Simulation summary

Formula  Space group  Case  Method  Density of states within about 0.2 eV of the Fermi level [states/eV per atom]
(10-10)-oriented hexagonal Al5CuY3 surface  #189  d_slab = 6.0 Å  LDA  0.836
(010)-oriented orthorhombic RuWO4 surface  #65  d_slab = 10.3 Å  r²SCAN  0.401
Pd2NiSb6  P-31m  -  r2SCAN+rVV10  0.363
(11-20)-oriented rhombohedral V2Ti2C3N surface  #166  d_slab = 4.4 Å  GGA-PBEsol  0.552
(110)-oriented tetragonal ZnScLa2 surface  #99  d_slab = 10.0 Å  GGA-PBEsol  1.207
PtCu6  R-3  (11-20) surface, 10.2 Å film  HSEsol  0.258
(100)-oriented tetragonal PtTa2 surface  #140  d_slab = 12.7 Å  GGA-PBEsol  0.967
(110)-oriented orthorhombic AuZr2B2 surface  #65  d_slab = 12.2 Å  r2SCAN+SOC  0.428